Computed values

With r²SCAN-D4//PBE0-D3(BJ), we obtain for the gas-phase reaction Cu(acac)(N2) → Cu(acac) + N2 (acac: acetylacetonato) (remark: this method missed its lab check) a bond dissociation enthalpy at 298 K of 116.7 kJ mol⁻¹.
Calculations on the gas-phase reaction InMeCl2 → InMeCl + Cl with ωB97M-V//PBE0-D3(BJ) (remark: not checked against measurements) yield a bond dissociation enthalpy at 298 K of 388.6 kJ mol⁻¹, a G(products) − G(reactants) at 298 K and 1 bar of 346 kJ mol⁻¹, a G(products) − G(reactants) at 500 K and 1 bar of 317 kJ mol⁻¹ and a G(products) − G(reactants) at 700 K and 1 bar of 287 kJ mol⁻¹.